RbPdTlH2 [No. 187]
functional: r2SCAN with spin-orbit coupling
band gap by r2SCAN with spin-orbit coupling: 0.00 eV
topological band gap by r2SCAN: 0.00 eV

AgBiPo2 [R-3m]
functional: r2SCAN with spin-orbit coupling
band gap by r2SCAN with spin-orbit coupling: 0.00 eV
topological band gap by r2SCAN: 0.00 eV

TlGaAs2 [No. 31]
functional: r2SCAN with spin-orbit coupling
band gap by r2SCAN with spin-orbit coupling: 0.04 eV
topological band gap by r2SCAN: 0.04 eV

K3Cu3P2 [R-3m]
functional: r2SCAN with spin-orbit coupling
band gap by r2SCAN with spin-orbit coupling: 1.40 eV